Calculated properties

According to PBEsol, Zr4Zn3Al [P4/mmm] has a formation enthalpy of -0.33 eV/atom. At the PET-MAD-S 1.6 (machine-learned potential) level, the SrMg2InSn(100) surface [I4mm] (slab thickness = 11.7 Å) shows a specific surface energy of 0.84 J/m^2. According to r2SCAN, a neutral Ga vacancy (VGa) (site 5 of 8) in ordered GaP0.875As0.125 [P1] (32-atom supercell) has an average outward breathing displacement of the defect's nearest neighbours of -0.067 angstrom and a largest atomic shift in the host crystal of 0.114 angstrom. According to r2SCAN, a neutral Pt vacancy (VPt) (site 5 of 5) in Y3Pt12Ga [P4/mmm] (32-atom supercell) has an average outward breathing displacement of the defect's nearest neighbours of -0.065 angstrom and a largest atomic shift in the host crystal of 0.186 angstrom. According to HSE06, Ca4Mg3CoS8 [Fmm2] has a calculated VBM–CBM gap of 2.36 eV. At the LDA level, a C-on-N substitution (CN) (1-fold site) in lithium azide (LiN3) [R-3m] (site fraction 1/24) shows a total spin moment ms of the cell of 1 Bohr magnetons and a largest local magnetic moment (spin contribution) of 0.429 Bohr magnetons. According to r2SCAN, a Li-on-Fe substitution (LiFe) in NaFeH3 [P63/mmc] (site fraction 1/6) has a density of states N(E) averaged over approximately EF ± 0.4 eV of 0.222 states/eV per atom, a spin polarization near the Fermi level of -99.04 %, a total spin moment ms of the cell of 9 Bohr magnetons and a largest local magnetic moment (spin contribution) of 3.086 Bohr magnetons. At the PBEsol level, the (010) surface of YWN3 [C2/m] (7.1 Å film) shows an E_vac − E_CBM of 3.89 eV.